V2O5 (P-1, No. 2) was studied in r2SCAN, where its mean electron effective mass equals 2.90 m_e.